Calculated properties

[r2SCAN] Lu2TaMnC3 (space group Cm): shear elastic modulus = 107 GPa, Young's modulus E = 252 GPa
[r2SCAN+U] CsCr2OsO6 (space group P312): shear elastic modulus = 25 GPa, Young's modulus E = 65 GPa